Simulation summary

The reaction AsH3(g) → AsH2* + H* (dissociative adsorption; AsH2 goes to the Al atom and H to the N atom) at two bonded surface atoms (bare Al and bare N) on clean AlN(10-10) (1.23 nm² cell) was studied in r²SCAN+rVV10 (remark: not checked against measurements), where its E$_{ads}$ before reaction (negative = bound) equals -0.98 eV and its E$_{rxn}$ of the product vs. separated reactants equals -2.25 eV.

Within r2SCAN, an O atom (bonded to 2 Ga and 1 Zn; 2.63 Å from the defect) at an O vacancy holding two H (charge 0; as two H on metals; the missing O was bonded to 2 Ga and 1 Zn; nearest metals Ga at 1.8 Å, Zn at 2.0 Å, Zn at 3.0 Å, Zn at 3.1 Å and Ga at 3.2 Å) in amorphous Ga-Zn oxide (Ga:Zn = 1:1) (remark: not checked against measurements; a learned potential made the glass; includes a lasting rearrangement of the glass; with the core hole its sign may differ) is found to have an initial-state O 1s core-level binding energy shift relative to the O average in the defect-free film of -0.17 eV and an O 1s binding energy shift in the initial-state approximation, relative to the same atom without the defect of -0.18 eV.

The boron-phosphorus pair (BC–PC) in 4H-SiC in P6$_{3}$mc (4H structure, complex on a C k-site and a second C k-site, net charge +1, spin state S = 1/2, approximate point group C1) was studied in HSE06, where its combined contribution of all boron atoms to the net spin magnetisation equals 0.33 electrons, its combined contribution of all carbon atoms to the net spin magnetisation equals 0.36 electrons, its combined contribution of all phosphorus atoms to the net spin magnetisation equals 0.09 electrons and its combined contribution of all silicon atoms to the net spin magnetisation equals 0.22 electrons.

Within G0W0@ωB97X-D3(BJ)//ωB97X-D3(BJ), gaseous Mo(CO)3(PH3) (name: tricarbonyl(phosphine)molybdenum) (remark: not checked against measurements) is found to have an E$_{B}$ of occupied level 7 (numbered from the HOMO, degenerate levels grouped) of 14.3 eV, an E$_{B}$ of occupied level 8 (numbered from the HOMO, degenerate levels grouped) of 14.6 eV, an E$_{B}$ of occupied level 9 (numbered from the HOMO, degenerate levels grouped) of 14.7 eV, an E$_{B}$ of occupied level 10 (numbered from the HOMO, degenerate levels grouped) of 15.1 eV, an E$_{B}$ of occupied level 11 (numbered from the HOMO, degenerate levels grouped) of 17.6 eV and an E$_{B}$ of occupied level 12 (numbered from the HOMO, degenerate levels grouped) of 18.1 eV.

Within HSE06 ΔSCF on r²SCAN+rVV10 geometries, a Si atom (in Cl5Si2; bonded to 3 Cl and Si) of reacted Si2Cl6 (split into Cl5Si2 (on As) and Cl (on Ga)) on bare, unpassivated (110) In$_{0.5}$Ga$_{0.5}$As (surface coverage 0.69 nm⁻²) (remark: its lab check passed, but had no case like this; the alloy is an ordered stand-in; other products may be lower) is found to have a Si 2p3/2 BE (vs. E$_{vac}$ of the adsorbate-free surface, one-point calibration to experiment) of 107.94 eV.

Within rev-vdW-DF2, the reaction MoO2(acac)2* → MoO2(CH3C(O)CC(CH3)O)(acac)* + H* on Mo(110) precovered with 1.1 acac per nm² (1.75 nm² cell, acac: acetylacetonate) (remark: this method missed its lab check on clean surfaces' barriers; the barrier may be far too high, as the path may not begin at the reactant's lowest pose; the search may have missed a lower arrangement of the layer) is found to have a transition-state energy relative to the gas-phase reactant of -5.37 eV.

the reaction Al(C$_{2}$H$_{5}$)$_{3}$* → Al(C$_{2}$H$_{5}$)$_{2}$* + C$_{2}$H$_{5}$* on Al/Sc-terminated Al$_{3}$Sc(111) precovered with 3.4 N(CH$_{3}$)$_{2}$ per nm² (slab area 1.16 × 10⁻¹⁴ cm² per cell) was studied in harmonic transition-state theory on rev-vdW-DF2 (remark: this method missed its lab check on clean surfaces' barriers; the layer rearranges into a higher form than its reference, and a lower one may exist; any barrier to entering the layer is left out; may be too fast, as any rise to the separated fragments isn't counted), where its log10(reaction probability per collision from the gas) at 300 °C, site blocking by the layer ignored equals -10.5.

Within RPBE//rev-vdW-DF2, N(CH$_{3}$)$_{2}$ adlayer on Al-terminated NiAl(100) (slab area 1.0 × 10⁻¹⁴ cm² per cell) (remark: not checked against measurements; a forced packing, past saturation) is found to have a Ē_f per adsorbate (θ = 7.0 nm⁻², zero of energy: CH$_{4}$(g), NH$_{3}$(g), H$_{2}$(g)) of 3.34 eV.

Within HSE06-D3(BJ), the band of the symmetric N-H stretch of weakly hydrogen-bonded NH2 bonded to Si (2 modes per cell) at the reacting site after the step N-H* + HfCl4 → N-HfCl3* + HCl on α-cristobalite SiO$_{2}$(101) surface with 4.9 NH$_{2}$/nm² (computational cell 1.6 nm² in area) (remark: one of several forms of this termination; the product may have lower forms) is found to have an average bond length for the stretching mode of 1.012 Å.

Within RPBE//rev-vdW-DF2, the reaction RuO(chd)* → RuO* + chd* on Ru(0001) (chd: 1,3-cyclohexadiene) (remark: an adsorbate's ring lies on the surface, and has nearly left its metal; the barrier may be too low, as DFT didn't follow the whole path) is found to have an activation energy from the adsorbed reactant of 1.02 eV.

cyclo[C(CH)CCCHCH]* → CHC(C)CHCHC* on the Al-terminated (10$\bar{1}$1) slab of Ni$_{2}$Al$_{3}$ was studied in optB88-vdW//rev-vdW-DF2 (remark: not checked against measurements), where its ΔE$_{r}$ (each adsorbed species calculated separately) equals 0.44 eV.

An ordered monolayer of the thiol C12H26S (R-SH → RS* + ½ H2, R = dodecyl) on pristine (100) face of ZrN (Γ = 3.82 molecules nm⁻², 2/cell) was studied in rev-vdW-DF2 (remark: not checked against measurements), where its reaction energy per molecule relative to the uncoated surface and gas-phase molecules (negative = favorable) equals -2.86 eV, its areal reaction energy ΔE/A (uncoated surface and gas as reference, ΔE < 0 favorable) equals -10.9 eV/nm² and its work function of the unfunctionalized surface equals 2.73 eV.

Within PBEsol (partly with r²SCAN force constants) + T-matrix and Boltzmann transport, interstitial nickel (Ni$_{\mathrm{i}}$) in beta-Ga$_{2}$O$_{3}$ (orientation-averaged, defect charge +2, spin moment 2 μ$_{B}$, concentration 1·10²⁰ cm⁻³, neglecting scattering by free electrons and holes) (remark: the same calculation in r2SCAN missed its lab check on dopants that give free carriers; the defect's scattering is probably a little low; leaves out scattering by the defect's spin or reorientation; probably a little high, from the phonon mesh) is found to have a reduction in lattice thermal conductivity at room temperature of 25 % and a Δ(1/κ) at room temperature of 19 m K/kW.

Mg-substituted Pbca ZrO$_{2}$ (antipolar orthorhombic), Mg/(all cations) = 6.25%, compensating O vacancy site fraction = 3.12% (polar-phase (111) in-plane lattice, ε$_{∥}$ = 0%, this phase in its lowest-energy epitaxial orientation, single quasirandom Zr$_{30}$Mg$_{2}$O$_{62}$ supercell) was studied in PBEsol (remark: not checked against measurements), where its computed E$_{g}$ (counting any defect levels) equals 3.63 eV.

Within LAK on r²SCAN geometries, MgZnO2 (Pmc21) with Ce on 6.25% of the Zn sites (1.3×10²¹ cm⁻³) (ordered alloy, periodic array of neutral dopants, at the undoped r2SCAN lattice, no spin-orbit coupling) (remark: not checked against measurements) is found to have a computed forbidden energy gap of the dopant-free host of 2.852 eV.

Within RPBE-D3(0) on r²SCAN+rVV10 geometries, a single Si atom on a pristine freestanding 1H-WS$_{2}$ monolayer (at the landing position) is found to have a total spin magnetic moment of 2 μB.

Within r2SCAN, a Zn atom (neighbours O at 1.98, 2.00 and 2.03 Å; H at 1.59 Å; nearest metal Zn at 2.92 Å; 1.59 Å from the defect) at an O vacancy holding one H (charge -1; as H on metal; the missing O was bonded to 1 In and 3 Zn; nearest metals In at 1.7 Å, Zn at 1.9 Å, Zn at 2.0 Å, Zn at 2.2 Å and Zn at 3.1 Å) in amorphous In-Zn mixed oxide with a molar In-to-Zn ratio of 1:3 (remark: not checked against measurements; a learned potential made the glass; it may ionize in a larger cell; metals trap two of the electrons, and in HSE06 such forms are almost never as stable as charge +1; without the cell's charged background, about 0.2 eV higher per unit of positive charge; with the core hole its sign may differ) is found to have an initial-state Zn 1s core-level binding energy shift relative to the Zn average in the defect-free film of 0.45 eV and a Zn 1s binding energy shift in the initial-state approximation, relative to the same atom without the defect of 0.19 eV.

The (01$\bar{1}$2) facet of WC (tungsten carbide) in P$\bar{6}$m2 (WC-type, stepped cut, slab 16.1 Å, a × b = 5.79 × 5.82 Å, one face, C 0.49 Å deeper than the outermost atom) was studied in r2SCAN (remark: r2SCAN probably overstates the clean faces' magnetism), where its Bader charge equals -1.52 e and its minimum C-W distance equals 2.151 Å.

Within LDA, tetragonal (P42/nmc) HfO$_{2}$:Gd with Gd at a cation-site fraction of 6.25% and compensating V_O at an O-site fraction of 1.56% (polar-phase (001) in-plane lattice, ε$_{∥}$ = 0%, this phase in its lowest-energy epitaxial orientation, single quasirandom Hf$_{30}$Gd$_{2}$O$_{63}$ supercell) (remark: the same calculation in r2SCAN+rVV10 missed its lab check; the tetragonal cell is distorted, and is tetragonal only on average) is found to have an energy relative to the polar o-phase (Pca2_1) film of 34.0 meV per formula unit.

The ligand transfer F* + TiCl4 → Cl* + TiFCl3, which hands Cl to a top Al atom (originally bonded to 5 F) on AlF$_{3}$ in amorphous form (periodic surface cell, 1.39 nm² in area) was studied in r²SCAN+rVV10 (remark: one site of one small amorphous model), where its new chlorine–aluminum bond length in the product equals 2.08 Å.

Within r2SCAN, an O atom (bonded to 3 In and 1 Zn; 3.85 Å from the defect) at interstitial H (charge -1; as H on metal; nearest metals In at 1.8 Å, In at 2.2 Å, In at 2.8 Å, In at 3.0 Å and In at 3.3 Å) in amorphous In-Zn mixed oxide with a molar In-to-Zn ratio of 5:1 (remark: not checked against measurements; a learned potential made the glass; the structure isn't a minimum in HSE06; usually not the lowest form at this charge; without the cell's charged background, about 0.2 eV higher per unit of positive charge; with the core hole its sign may differ) is found to have an initial-state O 1s core-level binding energy shift relative to the O average in the defect-free film of -0.07 eV and an O 1s binding energy shift in the initial-state approximation, relative to the same atom without the defect of -0.07 eV.

Within r2SCAN, an O atom (bonded to 2 In and 1 Ga; 3.30 Å from the defect) (the higher in coupling of 2 such) at an O vacancy (charge 0; the missing O was bonded to 2 In and 1 Ga; nearest metals In at 1.5 Å, Ga at 1.7 Å, Zn at 2.5 Å, In at 2.7 Å and Ga at 3.0 Å) in low-density non-crystalline InGaZnO$_{4}$ (mass density 4.75 g/cm³) (remark: such values missed their lab check; a learned potential made the glass; includes a lasting rearrangement of the glass) is found to have a ¹⁷O quadrupole coupling C_Q (eQV_zz/h) of 4.94 MHz and an asymmetry parameter η of the electric field gradient tensor of 0.46.

Within TASK on r²SCAN+rVV10 geometries, a zero-bias MIM junction of FE HfO$_{2}$(001) (Pca2_1) with Rh(111) on both sides (sharp-interface monodomain model, 8 cation planes, fcc Rh strained to the film's in-plane cell, cubic fluorite reference for P) (remark: the same calculation in r2SCAN+rVV10 missed its lab check; the electrode is strained by up to 5.8%; includes any change in the interface's bonding) is found to have an electron barrier change ΔΦ$_{n}$ upon polarization switching (away from the electrode minus toward it) of -0.77 eV.

tetragonal (P42/nmc) ZrO2 with Ba on 6.25% of the cation sites and Ta on 12.5% of the cation sites (stress-free, one quasi-random Zr26Ta4Ba2O64 cell) was studied in HSE06 on r²SCAN+rVV10 geometries (remark: the same calculation in r2SCAN+rVV10 missed its lab check; the tetragonal cell is distorted, and is tetragonal only on average), where its energy relative to the polar o-phase (Pca2_1) equals -19.5 meV per formula unit.

[SiO(C$_{7}$H$_{4}$O$_{3}$)(OH)$_{2}$]²⁻ in aqueous solution (tetrahedral, singlet, ligand bound by 1 phenolic O; ligand, in any protonation state: salicylate) was studied in B3LYP-D4/C-PCM with no outer waters, where its O–H distance for the bond involving the most positive hydrogen atom equals 0.968 Å, its zero-point energy (ZPE) equals 340.0 kJ mol⁻¹ and its coordination number of Si equals 4.

An osmium-on-aluminum substitution (OsAl) in corundum (Al$_{2}$O$_{3}$) (charge -2, spin 1/2, about C1 symmetry, nucleus: O with 4 Al at 1.84 to 2.05 Å, 4.78 Å from the atom with the most spin) was studied in PBEsol on HSE06 geometries (remark: this charge is never the stable one), where its ¹⁷O isotropic hyperfine coupling constant equals -21.0 MHz, its ¹⁷O dipolar hyperfine coupling T (A∥ = a$_{iso}$ + 2T) equals -1.30 MHz, its nuclear quadrupole coupling constant of ¹⁷O equals 3.51 MHz and its site spin magnetisation (Voronoi-cell integration) equals 0.011 electrons.

N on O's site next to N on O's site in Si2N2O in Cmc21 (charge -1, spin 1/2, about Cs symmetry, nucleus: Si with 4 N at 1.70 to 1.73 Å, 1.7 Å from the atom with the most spin, mean of 2 alike) was studied in HSE06 (remark: this charge is never the stable one; the isotropic part lacks core polarization), where its weakest principal silicon-29 hyperfine coupling equals 31.6 MHz, its ²⁹Si hyperfine parameter A$_{2}$ (principal values ordered by magnitude) equals 33.8 MHz and its largest-magnitude principal component of A(²⁹Si) equals 34.4 MHz.

Within DD-PBE0 on HSE06 geometries, substitutional rhodium (RhC) in diamond (C) (charge 0, spin 1/2, about C3v symmetry, nucleus: C with 4 C at 1.52 to 1.54 Å, 3.65 Å from the atom with the most spin, mean of 3 alike) is found to have a ¹³C isotropic hyperfine parameter a$_{iso}$ of 7.91 MHz, a ¹³C anisotropic hyperfine parameter b (A∥ = a + 2b) of 1.09 MHz and a site spin magnetisation (Voronoi-cell integration) of 0.007 electrons.

Within HSE06, an O vacancy with added Se near the interface of amorphous Al2O3 on amorphous InGaZnO4 (0.2 Å into the amorphous InGaZnO4 from interface 1) (remark: one site in one model; a metastable level; the glass itself may hold the carrier; includes a wider rearrangement of the stack; this method missed its lab check) is found to have a (+1/0) charge transition level above the VBM of amorphous InGaZnO$_{4}$ of 1.86 eV.

Within r²SCAN + harmonic transition-state theory, interstitial fluorine diffusion in Mo$_{2}$C (molybdenum carbide) in Pbcn (along [001], the fastest diffusion direction) (remark: not checked against measurements) is found to have a log₁₀ D (D in m²/s) at 100 °C of -13.2, a log₁₀ D (D in m²/s) at 400 °C of -10.5, a log₁₀ D (D in m²/s) at 800 °C of -9.3, an activation energy for diffusion from the Arrhenius slope at 400 °C of 0.44 eV and a log10 of the diffusion pre-exponential factor D$_{0}$ (m²/s) at 400 °C of -7.2.

Within ωB97M-V//ωB97X-D3(BJ), an intermediate in the gas-phase formation of RhClF$_{5}$ and SiCl$_{3}$F from RhF$_{6}$ and SiCl$_{4}$ via ligand exchange (S = 3/2, reacting bonds limited to Rh-F (old) and Si-F (new)) (remark: not checked against measurements) is found to have a relative enthalpy ΔH at 298 K (isolated reactants taken as zero) of -105.8 kJ mol⁻¹.

Within optB88-vdW//rev-vdW-DF2, TiCl$_{4}$* + H* → TiCl$_{3}$* + HCl* at the Al-terminated (110) facet of Al$_{3}$Ti with 17.1 H per nm² already preadsorbed (slab area 1.4 × 10⁻¹⁴ cm² per cell) (remark: the same calculation in rev-vdW-DF2 missed its lab check on clean surfaces' barriers; an adsorbed state may be short-lived; the barrier may be far too high, as the path may not begin at the reactant's lowest pose; the surface itself rearranges; the layer rearranges into a higher form than its reference, and a lower one may exist; the search may have missed a lower arrangement of the layer) is found to have an activation energy E$_{a}$ (reference: reactants adsorbed separately) of 2.43 eV.